Computed values

formula & case & theory & remark & infrared intensity (per cell, field normal to the surface) [km/mol] \\
\hline
hydroxylated α-cristobalite SiO$_2$(101) (single silanols, 4.9 OH/nm²) & band of the O-H stretch of weakly hydrogen-bonded OH bonded to Si (the higher in wavenumber of 2 such; 2 modes per cell) at the reacting site before the step O-SiMe3* + AlCl3 → O-AlCl2* + SiMe3Cl (earlier: SiMe3(NMe2) binds at O-H and loses NMe2 as HNMe2), 1.6 nm² surface cell & r2SCAN+rVV10 & not checked against measurements & 1.7 \\